DFT results

hybrid DFT (HSE06) gives an O vacancy with added 2 H near the interface of amorphous La2O3 on amorphous SiO2 (6.0 Å into the amorphous SiO2 from interface 1) (remark: one site in one model; a metastable level; the passivant doesn't stay bonded at the defect; this method missed its lab check) a +2/+1 trap level above the valence band edge of amorphous La2O3 of 2.40 eV.